Calculated properties

Crystal  Symmetry  Method  Result
SrCuZn2  #160  r2SCAN  C11 124 GPa; C12 45.0 GPa; C13 16.3 GPa; C33 84.0 GPa; C44 9.6 GPa; C14 2.4 GPa
LaPd3Si2  C2/m  r2SCAN  C11 219 GPa; C12 95.5 GPa; C13 103 GPa; C22 186 GPa; C23 103 GPa; C33 190 GPa
Ba2CaO3  #164  r2SCAN  C11 130 GPa; C12 58.7 GPa; C13 56.2 GPa; C33 155 GPa; C44 47.9 GPa; C14 1.3 GPa
O′3-type Na3Co2SbO6  -  r2SCAN+U  C46 2.4 GPa